Computed values

Within HSE06, GdZnAsO(100) (#129) (7.9 Å film) is found to have a calculated band gap of 1.54 eV. Within r²SCAN, Y3ScIr4(110) (#123) (11.6 Å film) is found to have a calculated band gap of 0.00 eV. WAs(110) (#109) (4.7 Å film) was studied in PBEsol, where its calculated band gap equals 0.00 eV. InGaNSb(100) (#31) (11.5 Å film) was studied in HSE06, where its calculated band gap equals 0.74 eV. Within HSE06, a (100) film of Pt4NiCu5 (about 13 Å thick (on the ordered crystal's own axes), with Ag for the outermost Cu) is found to have a calculated band gap of 0.00 eV. ordered PbSe0.8Te0.2(001) (#139) (15.4 Å film) was studied in PBEsol, where its calculated band gap equals 0.27 eV. The (101) surface of Sc3Ir2Zn (P4/mmm) (6.1 Å film) was studied in HSE06, where its calculated band gap equals 0.00 eV. Within HSE06, RuPtNi2(100) (#119) (5.4 Å film) is found to have a calculated band gap of 0.00 eV.